Relaxed structures from a DFT study of Pt on Si's site at the Frank partial of vacancy type in Si (Fd-3m)

They can include metastable forms and reference structures, such as a clean host or a free molecule. Learned potentials proposed many of the starting structures, and made any amorphous part.

The defect in the dipole's cell (PtSi615, charge -1, net moment 1 μB), relaxed in r2SCAN:
616
Lattice="21.269 -20.057 -2.2998 19.0102 20.057 1.6686 0 0 15.3992" pbc="T T T"
Si 34.016 -6.032 -0.569
Si 34.009 -3.632 -0.576
Si 29.586 -3.1 -0.564
Si 36.25 -2.785 -0.6
Si 31.84 -7.037 -0.529
Si 22.992 -13.383 -0.356
Si 23.025 -11.03 -0.361
Si 29.709 -10.595 -0.439
Si 25.254 -10.157 -0.389
Si 25.291 -7.796 -0.391
Si 20.737 -7.295 -0.354
Si 27.48 -6.787 -0.427
Si 20.735 -4.989 -0.351
Si 27.515 -4.406 -0.414
Si 22.938 -4.216 -0.357
Si 18.606 -1.135 -0.37
Si 18.425 -17.277 -0.331
Si 20.701 -16.524 -0.34
Si 20.735 -14.173 -0.335
Si 16.18 -13.314 -0.298
Si 16.198 -10.953 -0.291
Si 18.479 -10.337 -0.325
Si 18.498 -8.019 -0.334
Si 14.018 -6.877 -0.291
Si 14.037 -4.544 -0.328
Si 16.343 -4.167 -0.343
Si 22.77 -1.936 -0.299
Si 11.758 -9.711 -0.193
Si 11.728 -7.324 -0.162
Si 24.881 -1.117 -0.242
Si 24.825 1.152 -0.154
Si 7.355 -6.052 -0.082
Si 7.388 -3.635 -0.039
Si 9.659 -2.885 -0.044
Si 2.809 -0.381 0.05
Si 0.559 0.392 0.029
Si 27.092 1.415 -0.007
Si 7.309 0.439 0.136
Si 9.545 -0.348 0.246
Si 30.506 0.493 1.162
Si 32.849 -2.852 1.347
Si 13.183 -1.366 1.276
Si 32.784 -0.412 1.278
Si 39.684 -0.38 1.312
Si 37.433 0.394 1.293
Si 30.594 2.977 1.336
Si 30.696 -6.293 1.397
Si 30.669 -3.852 1.412
Si 15.462 -1.138 1.432
Si 32.874 3.676 1.37
Si 32.918 6.088 1.411
Si 26.365 -13.256 1.542
Si 26.393 -10.88 1.531
Si 28.572 -9.878 1.491
Si 28.604 -7.489 1.492
Si 24.128 -7.136 1.544
Si 26.338 -3.861 1.545
Si 15.437 1.127 1.529
Si 28.553 7.36 1.485
Si 28.519 9.745 1.518
Si 21.853 -17.288 1.582
Si 24.113 -16.49 1.574
Si 17.311 -14.125 1.618
Si 24.136 -14.127 1.566
Si 19.588 -13.423 1.594
Si 19.621 -11.083 1.594
Si 21.875 -10.314 1.569
Si 15.109 -10.089 1.642
Si 21.9 -7.98 1.566
Si 15.108 -7.746 1.628
Si 17.398 -7.238 1.594
Si 17.422 -4.94 1.582
Si 24.141 -4.807 1.557
Si 19.642 -4.224 1.576
Si 12.965 -3.653 1.596
Si 19.623 -1.918 1.564
Si 26.162 -1.56 1.647
Si 21.769 -1.149 1.622
Si 17.546 1.949 1.602
Si 23.957 4.183 1.65
Si 26.262 4.566 1.639
Si 26.267 6.901 1.609
Si 24.079 10.979 1.616
Si 24.091 13.341 1.627
Si 12.835 -10.639 1.715
Si 21.719 1.151 1.675
Si 17.361 4.227 1.678
Si 12.773 4.42 1.741
Si 19.561 5.004 1.665
Si 19.548 7.311 1.675
Si 14.989 7.808 1.717
Si 21.787 8.038 1.652
Si 15.017 10.169 1.722
Si 21.798 10.357 1.65
Si 17.245 11.044 1.69
Si 17.271 13.397 1.692
Si 19.528 14.187 1.668
Si 19.553 16.538 1.678
Si 21.828 17.291 1.667
Si 8.411 -6.995 1.826
Si 10.656 -6.367 1.789
Si 10.661 -3.949 1.838
Si 23.865 1.911 1.769
Si 12.799 6.798 1.758
Si 10.555 10.61 1.781
Si 3.97 -3.552 1.916
Si 6.242 -2.802 1.903
Si 27.827 0.151 1.891
Si 3.989 2.8 1.95
Si 10.691 3.145 1.937
Si 6.226 3.661 1.94
Si 6.237 6.055 1.915
Si 8.415 7.057 1.883
Si 6.189 -0.389 2.034
Si 3.95 0.407 1.986
Si 10.565 0.679 2.228
Pt 29.706 -0.748 2.993
Si 12.608 -0.117 3.143
Si 36.26 -2.788 3.24
Si 36.284 -0.393 3.197
Si 34.038 0.398 3.162
Si 31.847 -7.052 3.308
Si 34.022 -6.043 3.273
Si 34.023 -3.646 3.252
Si 34.009 2.817 3.28
Si 36.282 3.566 3.267
Si 29.64 3.991 3.342
Si 29.709 -10.597 3.41
Si 27.459 -6.816 3.431
Si 29.53 -3.11 3.373
Si 16.461 -1.899 3.377
Si 14.226 1.584 3.448
Si 29.626 6.401 3.386
Si 31.868 7.032 3.353
Si 18.427 -17.279 3.516
Si 20.701 -16.527 3.509
Si 20.734 -14.176 3.514
Si 22.989 -13.389 3.494
Si 23.021 -11.038 3.49
Si 18.48 -10.337 3.524
Si 25.247 -10.17 3.463
Si 18.5 -8.018 3.515
Si 25.28 -7.816 3.464
Si 20.74 -7.293 3.495
Si 20.739 -4.985 3.497
Si 14.036 -4.545 3.522
Si 27.52 -4.455 3.457
Si 16.343 -4.168 3.506
Si 22.944 -4.212 3.487
Si 22.814 -1.929 3.532
Si 18.605 -1.136 3.477
Si 18.555 1.164 3.529
Si 25.178 7.771 3.539
Si 25.171 10.116 3.532
Si 27.444 10.674 3.461
Si 16.181 -13.319 3.552
Si 16.198 -10.956 3.559
Si 14.018 -6.878 3.559
Si 24.941 -1.119 3.575
Si 20.699 1.934 3.587
Si 27.343 3.657 3.56
Si 13.974 3.869 3.64
Si 20.659 4.24 3.584
Si 16.163 4.82 3.613
Si 22.877 4.958 3.574
Si 16.157 7.148 3.633
Si 22.89 7.257 3.572
Si 18.384 7.995 3.605
Si 18.398 10.328 3.609
Si 20.652 11.099 3.581
Si 13.894 13.268 3.646
Si 20.676 13.438 3.587
Si 16.123 14.139 3.619
Si 22.954 14.141 3.561
Si 16.139 16.504 3.616
Si 18.399 17.3 3.605
Si 11.758 -9.711 3.657
Si 11.727 -7.324 3.689
Si 24.931 1.145 3.68
Si 11.662 7.494 3.695
Si 11.696 9.884 3.694
Si 13.874 10.89 3.652
Si 7.355 -6.052 3.768
Si 7.388 -3.634 3.811
Si 9.658 -2.885 3.805
Si 27.234 1.342 3.819
Si 9.556 6.323 3.806
Si 2.809 -0.381 3.898
Si 0.559 0.392 3.875
Si 7.362 2.876 3.868
Si 9.545 3.893 3.855
Si 7.308 0.439 3.985
Si 9.544 -0.348 4.095
Si 30.765 0.297 4.88
Si 13.182 -1.366 5.125
Si 32.985 -0.448 5.086
Si 37.434 0.393 5.136
Si 30.723 -3.956 5.201
Si 32.891 -2.884 5.181
Si 39.686 -0.379 5.16
Si 30.624 2.862 5.215
Si 32.874 3.657 5.22
Si 28.574 -9.888 5.346
Si 28.611 -7.504 5.34
Si 30.729 -6.356 5.26
Si 15.461 -1.137 5.28
Si 32.919 6.075 5.259
Si 28.556 7.357 5.333
Si 21.853 -17.288 5.432
Si 24.113 -16.491 5.425
Si 24.136 -14.128 5.417
Si 19.59 -13.423 5.444
Si 26.365 -13.259 5.394
Si 19.62 -11.084 5.445
Si 26.393 -10.885 5.382
Si 21.873 -10.317 5.419
Si 21.894 -7.984 5.417
Si 17.397 -7.239 5.443
Si 24.12 -7.141 5.394
Si 17.423 -4.94 5.431
Si 24.123 -4.814 5.411
Si 19.643 -4.224 5.424
Si 26.311 -3.876 5.384
Si 12.965 -3.653 5.446
Si 19.636 -1.918 5.401
Si 15.435 1.128 5.378
Si 17.544 1.949 5.448
Si 28.52 9.743 5.367
Si 17.314 -14.124 5.468
Si 15.107 -10.092 5.491
Si 15.107 -7.748 5.478
Si 26.107 -1.579 5.53
Si 21.786 -1.151 5.452
Si 21.744 1.15 5.504
Si 17.361 4.228 5.526
Si 23.959 4.179 5.493
Si 26.263 4.558 5.478
Si 19.561 5.005 5.512
Si 26.27 6.895 5.453
Si 19.547 7.312 5.524
Si 21.786 8.038 5.499
Si 21.797 10.357 5.499
Si 17.245 11.044 5.539
Si 24.079 10.98 5.464
Si 24.09 13.342 5.477
Si 17.271 13.397 5.539
Si 19.527 14.187 5.517
Si 19.554 16.538 5.525
Si 21.828 17.292 5.516
Si 12.834 -10.645 5.563
Si 10.655 -6.367 5.639
Si 23.898 1.904 5.582
Si 12.772 4.421 5.59
Si 12.798 6.799 5.607
Si 14.988 7.808 5.566
Si 15.016 10.169 5.57
Si 10.559 10.6 5.625
Si 8.41 -6.995 5.675
Si 10.66 -3.948 5.688
Si 8.415 7.056 5.733
Si 3.97 -3.551 5.765
Si 6.241 -2.801 5.753
Si 27.738 0.114 5.836
Si 3.95 0.407 5.835
Si 3.989 2.8 5.8
Si 10.69 3.145 5.786
Si 6.225 3.66 5.79
Si 6.236 6.054 5.765
Si 6.189 -0.388 5.884
Si 10.564 0.679 6.078
Si 29.763 -0.682 6.779
Si 12.607 -0.118 6.993
Si 34.091 0.403 7.024
Si 34.033 -6.052 7.129
Si 34.039 -3.656 7.102
Si 29.598 -3.147 7.101
Si 36.273 -2.79 7.093
Si 36.321 -0.396 7.065
Si 34.025 2.818 7.126
Si 36.293 3.568 7.118
Si 31.865 -7.078 7.174
Si 16.467 -1.898 7.221
Si 29.63 3.972 7.163
Si 29.622 6.392 7.232
Si 31.865 7.023 7.198
Si 22.993 -13.384 7.345
Si 23.025 -11.032 7.34
Si 29.712 -10.603 7.264
Si 25.253 -10.16 7.312
Si 25.288 -7.8 7.311
Si 20.734 -7.297 7.346
Si 27.478 -6.796 7.273
Si 20.729 -4.99 7.349
Si 27.512 -4.418 7.288
Si 22.928 -4.215 7.34
Si 18.613 -1.136 7.317
Si 14.225 1.584 7.297
Si 27.443 10.674 7.309
Si 18.433 -17.277 7.369
Si 20.706 -16.524 7.361
Si 20.737 -14.173 7.365
Si 16.18 -13.322 7.401
Si 16.196 -10.959 7.409
Si 18.477 -10.34 7.374
Si 18.495 -8.021 7.366
Si 14.018 -6.878 7.408
Si 14.037 -4.544 7.371
Si 16.344 -4.167 7.355
Si 22.77 -1.934 7.393
Si 24.881 -1.115 7.442
Si 18.565 1.165 7.368
Si 20.712 1.933 7.419
Si 27.328 3.673 7.409
Si 20.658 4.239 7.43
Si 22.875 4.956 7.417
Si 22.89 7.256 7.417
Si 25.178 7.769 7.382
Si 25.171 10.115 7.379
Si 20.652 11.099 7.429
Si 20.675 13.438 7.436
Si 22.953 14.142 7.41
Si 11.757 -9.713 7.505
Si 11.728 -7.324 7.538
Si 13.974 3.869 7.49
Si 16.163 4.821 7.461
Si 16.156 7.148 7.482
Si 11.663 7.493 7.546
Si 18.383 7.996 7.454
Si 11.696 9.883 7.545
Si 18.398 10.329 7.458
Si 13.875 10.888 7.502
Si 13.897 13.266 7.494
Si 16.125 14.138 7.468
Si 16.143 16.503 7.463
Si 18.402 17.3 7.454
Si 7.353 -6.05 7.616
Si 24.857 1.151 7.55
Si 7.387 -3.633 7.66
Si 9.658 -2.884 7.655
Si 2.809 -0.381 7.748
Si 0.56 0.392 7.726
Si 27.137 1.378 7.695
Si 7.362 2.875 7.719
Si 9.545 3.892 7.705
Si 9.556 6.323 7.657
Si 7.306 0.439 7.836
Si 9.544 -0.347 7.946
Si 30.733 0.36 8.776
Si 32.966 -0.424 8.916
Si 30.727 -3.885 9.041
Si 32.907 -2.864 9.024
Si 13.188 -1.366 8.973
Si 39.699 -0.38 9.018
Si 37.456 0.395 9
Si 30.718 -6.319 9.087
Si 15.468 -1.137 9.127
Si 30.614 2.905 9.057
Si 32.882 3.654 9.067
Si 32.916 6.074 9.108
Si 26.365 -13.256 9.244
Si 26.394 -10.88 9.231
Si 28.574 -9.88 9.193
Si 28.612 -7.49 9.187
Si 24.122 -7.136 9.242
Si 26.312 -3.86 9.231
Si 15.44 1.129 9.222
Si 28.552 7.356 9.178
Si 28.519 9.744 9.216
Si 21.853 -17.288 9.285
Si 24.113 -16.49 9.276
Si 17.313 -14.123 9.319
Si 24.137 -14.127 9.267
Si 19.59 -13.422 9.294
Si 19.62 -11.083 9.295
Si 21.874 -10.315 9.269
Si 15.105 -10.093 9.341
Si 21.895 -7.982 9.266
Si 15.105 -7.749 9.328
Si 17.394 -7.24 9.294
Si 17.418 -4.942 9.282
Si 24.123 -4.809 9.255
Si 19.636 -4.225 9.276
Si 12.966 -3.652 9.295
Si 19.615 -1.919 9.257
Si 21.757 -1.148 9.312
Si 17.551 1.948 9.29
Si 23.948 4.187 9.345
Si 26.252 4.569 9.328
Si 26.264 6.904 9.303
Si 21.785 8.038 9.346
Si 21.796 10.357 9.347
Si 24.077 10.981 9.311
Si 24.089 13.343 9.325
Si 12.832 -10.645 9.413
Si 26.073 -1.569 9.383
Si 21.705 1.152 9.364
Si 17.36 4.227 9.374
Si 12.773 4.421 9.441
Si 19.56 5.004 9.36
Si 19.547 7.311 9.372
Si 14.989 7.808 9.417
Si 15.017 10.168 9.421
Si 17.246 11.043 9.39
Si 17.272 13.396 9.39
Si 19.528 14.187 9.367
Si 19.554 16.538 9.376
Si 21.829 17.291 9.366
Si 8.41 -6.991 9.523
Si 10.656 -6.366 9.488
Si 10.661 -3.947 9.537
Si 23.847 1.916 9.45
Si 12.799 6.799 9.459
Si 10.567 10.583 9.488
Si 3.969 -3.551 9.616
Si 6.241 -2.801 9.604
Si 10.691 3.145 9.636
Si 6.225 3.658 9.641
Si 6.236 6.052 9.617
Si 8.416 7.051 9.586
Si 6.186 -0.388 9.736
Si 27.688 0.137 9.69
Si 3.945 0.406 9.689
Si 3.988 2.799 9.651
Si 10.568 0.678 9.928
Si 29.712 -0.664 10.642
Si 12.613 -0.117 10.841
Si 36.271 -2.786 10.943
Si 36.307 -0.392 10.91
Si 34.073 0.407 10.869
Si 31.851 -7.044 11.015
Si 34.029 -6.042 10.976
Si 34.035 -3.645 10.957
Si 29.587 -3.132 10.958
Si 34.022 2.822 10.98
Si 36.292 3.569 10.968
Si 29.618 3.979 11.02
Si 31.863 7.024 11.048
Si 29.711 -10.596 11.111
Si 27.478 -6.79 11.122
Si 27.508 -4.411 11.136
Si 16.46 -1.898 11.075
Si 14.233 1.584 11.145
Si 29.618 6.399 11.078
Si 18.424 -17.277 11.222
Si 20.701 -16.525 11.211
Si 20.734 -14.174 11.215
Si 22.991 -13.384 11.194
Si 23.025 -11.031 11.189
Si 18.477 -10.34 11.224
Si 25.253 -10.157 11.161
Si 18.495 -8.021 11.216
Si 25.288 -7.797 11.16
Si 20.734 -7.297 11.195
Si 20.729 -4.99 11.198
Si 14.036 -4.544 11.222
Si 16.342 -4.167 11.206
Si 22.929 -4.214 11.189
Si 22.755 -1.934 11.245
Si 18.604 -1.135 11.176
Si 18.546 1.165 11.224
Si 25.173 7.778 11.231
Si 25.169 10.122 11.227
Si 27.441 10.68 11.155
Si 16.179 -13.32 11.251
Si 16.195 -10.957 11.258
Si 14.017 -6.878 11.258
Si 24.86 -1.11 11.299
Si 20.687 1.935 11.28
Si 27.314 3.682 11.256
Si 13.975 3.868 11.34
Si 20.652 4.242 11.282
Si 16.165 4.82 11.312
Si 22.868 4.962 11.27
Si 16.157 7.147 11.333
Si 22.885 7.261 11.268
Si 18.384 7.995 11.304
Si 18.398 10.328 11.309
Si 20.652 11.098 11.28
Si 20.675 13.438 11.287
Si 16.129 14.137 11.322
Si 22.953 14.141 11.261
Si 16.148 16.501 11.317
Si 18.406 17.3 11.306
Si 11.756 -9.71 11.355
Si 11.727 -7.323 11.387
Si 24.829 1.156 11.4
Si 11.666 7.487 11.402
Si 11.703 9.874 11.405
Si 13.878 10.886 11.356
Si 13.903 13.263 11.35
Si 7.354 -6.051 11.467
Si 7.388 -3.634 11.51
Si 9.659 -2.885 11.505
Si 9.558 6.32 11.509
Si 2.805 -0.381 11.606
Si 0.554 0.392 11.589
Si 27.104 1.391 11.552
Si 7.362 2.874 11.569
Si 9.546 3.89 11.556
Si 7.308 0.438 11.685
Si 9.546 -0.348 11.795
Si 30.713 0.382 12.621
Si 13.185 -1.365 12.825
Si 32.942 -0.413 12.765
Si 30.711 -6.303 12.941
Si 30.715 -3.864 12.908
Si 32.897 -2.853 12.878
Si 39.67 -0.378 12.876
Si 37.411 0.394 12.865
Si 30.609 2.92 12.908
Si 32.878 3.66 12.919
Si 28.574 -9.876 13.041
Si 28.611 -7.485 13.037
Si 15.464 -1.137 12.981
Si 32.914 6.079 12.959
Si 28.546 7.371 13.021
Si 21.853 -17.287 13.133
Si 24.113 -16.489 13.125
Si 24.137 -14.126 13.116
Si 19.587 -13.423 13.144
Si 26.366 -13.255 13.092
Si 19.619 -11.083 13.144
Si 26.394 -10.878 13.08
Si 21.874 -10.314 13.118
Si 21.896 -7.981 13.115
Si 17.396 -7.239 13.143
Si 24.123 -7.135 13.092
Si 17.42 -4.941 13.132
Si 24.126 -4.806 13.104
Si 19.639 -4.224 13.127
Si 26.314 -3.854 13.084
Si 12.965 -3.652 13.145
Si 19.617 -1.919 13.112
Si 15.438 1.128 13.078
Si 26.259 6.914 13.149
Si 28.516 9.753 13.061
Si 17.309 -14.125 13.169
Si 15.107 -10.09 13.191
Si 15.106 -7.746 13.177
Si 26.068 -1.563 13.226
Si 21.76 -1.149 13.171
Si 21.694 1.152 13.215
Si 17.547 1.949 13.15
Si 17.36 4.227 13.227
Si 23.943 4.19 13.196
Si 26.244 4.583 13.175
Si 19.561 5.004 13.214
Si 19.547 7.312 13.224
Si 21.786 8.038 13.2
Si 21.797 10.357 13.199
Si 17.246 11.044 13.242
Si 24.079 10.98 13.164
Si 24.09 13.342 13.176
Si 17.271 13.397 13.245
Si 19.528 14.187 13.22
Si 19.553 16.538 13.23
Si 21.828 17.291 13.219
Si 12.834 -10.64 13.262
Si 10.656 -6.367 13.338
Si 23.833 1.918 13.306
Si 12.775 4.418 13.293
Si 12.801 6.795 13.312
Si 14.99 7.807 13.268
Si 15.018 10.168 13.275
Si 10.56 10.604 13.331
Si 8.411 -6.995 13.375
Si 10.661 -3.948 13.388
Si 8.416 7.056 13.434
Si 3.971 -3.552 13.466
Si 6.242 -2.802 13.453
Si 27.672 0.151 13.53
Si 3.953 0.407 13.538
Si 3.99 2.8 13.5
Si 10.692 3.143 13.487
Si 6.226 3.66 13.491
Si 6.237 6.055 13.466
Si 6.191 -0.389 13.585
Si 10.566 0.678 13.778
Si 29.698 -0.613 14.5
Si 12.609 -0.118 14.693
Si 36.243 -0.39 14.783
Si 33.976 0.402 14.768
Si 34.006 2.822 14.836
Si 36.282 3.566 14.82
Si 16.462 -1.898 14.927
Si 29.607 4.021 14.858
Si 29.611 6.424 14.919
Si 31.862 7.03 14.899
Si 14.228 1.582 14.999
Si 27.443 10.675 15.01
Si 18.554 1.165 15.081
Si 20.698 1.935 15.141
Si 27.31 3.7 15.094
Si 20.656 4.241 15.135
Si 22.874 4.96 15.127
Si 22.889 7.259 15.122
Si 25.177 7.772 15.089
Si 25.17 10.117 15.081
Si 20.653 11.098 15.131
Si 20.677 13.437 15.138
Si 22.954 14.141 15.111
Si 13.976 3.866 15.191
Si 16.165 4.819 15.163
Si 16.158 7.146 15.183
Si 11.662 7.496 15.248
Si 18.385 7.995 15.155
Si 11.695 9.888 15.25
Si 18.399 10.328 15.16
Si 13.874 10.893 15.205
Si 13.893 13.272 15.203
Si 16.122 14.141 15.173
Si 16.136 16.506 15.173
Si 18.397 17.301 15.159
Si 7.363 2.875 15.418
Si 9.546 3.892 15.405
Si 9.557 6.323 15.357
